crystal; case; method; HSE06 hole complexity factor; assured valence-band Fermi surface complexity factor N_v*K* from HSE06; smallest HSE06 direct gap between the top two valence bands near the band edge [eV]; HSE06 max(⟨m_e*⟩, ⟨m_h*⟩) [m0]
orthorhombic AsCa3N; carriers: both; HSE06; 1; 1; 0.01; 0.47